PBE predicts that Au4Pb2P3Sb (Cm) (remark: doubtful: it includes the strain energy of another functional's geometry) has an energy of formation of -0.02 eV/atom.
PET-OMAD-S (machine-learned potential) gives a sheet of GeSnSe4 an energy of formation of -0.23 eV/atom.
PBE gives Pd3Au3In2 (R-3m) an energy of formation of -0.28 eV/atom.
LDA predicts that NaWO3 (Pm-3m) has an energy of formation of -2.48 eV/atom.
vdW-DF2 gives In3AlN3P (Pm) (remark: doubtful: it includes the strain energy of another functional's geometry) an energy of formation of -0.15 eV/atom.
PBE+D3(BJ) gives W2Sn2S7Se (Pm) an energy of formation of -0.39 eV/atom.
PET-OMAD-S+D3(BJ) (machine-learned potential) gives Sn3TiS2Se6 (P-3m1) an energy of formation of -0.58 eV/atom.
revPBE+D3 predicts that ordered In0.75Ga0.25As (P-43m) has an energy of formation of -0.29 eV/atom.